Crystal  Case  Method  Remark  Calculated Eg(Γ) before the molecule arrives [eV]  Calculated Eg (supercell, Γ, pre-reaction complex) [eV]  Calculated Γ-point band gap of the product supercell [eV]
amorphous phase of GeS2  reaction S-S + H2O → S-OH + H-S of one molecule with one S-S bond, one bond chosen as typical (2.06 Å), attacked S coordinated by 1 S and 1 Ge, leaving S by 1 S and 1 Ge, angle to the bond 102°  PBE0-D3(BJ) on r2SCAN+rVV10 geometries  a learned potential made the glass  2.72  2.81  2.70